Computed values

trigonal CaRuF6 (P312, no. 149) / DFT (r2SCAN) / electrons per atom (filled shells, Ru 4d) 5.5 / band centre from the valence band top (filled shells, Ru 4d) -4.08 eV / electrons per atom (filled shells, F 2p) 5.6 / band centre from the valence band top (filled shells, F 2p) -4.80 eV
orthorhombic TlPbI3 (Cmcm, no. 63) / r2SCAN+rVV10 / electrons per atom (filled shells, I 5p) 5.3 / band centre from the valence band top (filled shells, I 5p) -1.45 eV
orthorhombic Y6Rh5Pt (Cmmm, no. 65) / DFT (r2SCAN) / electrons per atom (filled shells, Y 4d) 2.0 / band centre from the Fermi level (filled shells, Y 4d) -2.64 eV / electrons per atom (filled shells, Rh 4d) 8.4 / band centre from the Fermi level (filled shells, Rh 4d) -2.45 eV / electrons per atom (filled shells, Pt 5d) 9.0 / band centre from the Fermi level (filled shells, Pt 5d) -3.73 eV
orthorhombic Pd3BiP (Pnma, no. 62) / DFT (r2SCAN) / electrons per atom (filled shells, P 3p) 3.5 / band centre from the Fermi level (filled shells, P 3p) -4.94 eV
orthorhombic K3MgBr6 (Cmc21, no. 36) / r2SCAN+rVV10 / electrons per atom (filled shells, K 3p) 6.0 / band centre from the Fermi level (filled shells, K 3p) -12.33 eV / electrons per atom (filled shells, Br 4p) 5.6 / band centre from the Fermi level (filled shells, Br 4p) -1.53 eV
Rb2AgBi (Cmcm) / r2SCAN+rVV10 / electrons per atom (filled shells, Rb 4p) 6.0 / band centre from the valence band top (filled shells, Rb 4p) -12.00 eV / electrons per atom (filled shells, Ag 4d) 9.9 / band centre from the valence band top (filled shells, Ag 4d) -3.80 eV / electrons per atom (filled shells, Bi 6s) 1.8 / band centre from the valence band top (filled shells, Bi 6s) -9.63 eV
tetragonal BaAu2ZnAl (I-4m2, no. 119) / DFT (r2SCAN) / electrons per atom (filled shells, Ba 5p) 6.0 / band centre from the Fermi level (filled shells, Ba 5p) -13.63 eV / electrons per atom (filled shells, Au 5d) 9.7 / band centre from the Fermi level (filled shells, Au 5d) -4.99 eV / electrons per atom (filled shells, Zn 3d) 10 / band centre from the Fermi level (filled shells, Zn 3d) -7.58 eV
CsTb2Ag3Se5 (Cmcm) / r2SCAN+rVV10 / electrons per atom (filled shells, Cs 5p) 6.0 / band centre from the valence band top (filled shells, Cs 5p) -8.33 eV / electrons per atom (filled shells, Ag 4d) 9.8 / band centre from the valence band top (filled shells, Ag 4d) -3.84 eV / electrons per atom (filled shells, Tb 5d) 1.9 / electrons per atom (filled shells, Se 4p) 4.8
tetragonal Sc2TiAuO (P4/mmm, no. 123) / DFT (r2SCAN) / electrons per atom (filled shells, O 2p) 4.9 / band centre from the Fermi level (filled shells, O 2p) -7.27 eV
Y2FeCo (Amm2) / DFT (r2SCAN) / electrons per atom (filled shells, Y 4d) 2.1 / band centre from the Fermi level (filled shells, Y 4d) -1.66 eV / electrons per atom (filled shells, Fe 3d) 6.8 / band centre from the Fermi level (filled shells, Fe 3d) -2.49 eV / electrons per atom (filled shells, Co 3d) 7.9 / band centre from the Fermi level (filled shells, Co 3d) -1.99 eV
rhombohedral Ca3VCl8 (R-3m, no. 166) / r2SCAN+U+rVV10 / electrons per atom (filled shells, V 3d) 3.6 / band centre from the valence band top (filled shells, V 3d) -0.75 eV / electrons per atom (filled shells, Cl 3p) 5.7 / band centre from the valence band top (filled shells, Cl 3p) -3.37 eV
cubic Ba6Ga2NF (Fm-3m, no. 225) / r2SCAN+rVV10 / electrons per atom (filled shells, N 2p) 4.8 / band centre from the Fermi level (filled shells, N 2p) -2.11 eV / electrons per atom (filled shells, F 2p) 5.7 / band centre from the Fermi level (filled shells, F 2p) -7.35 eV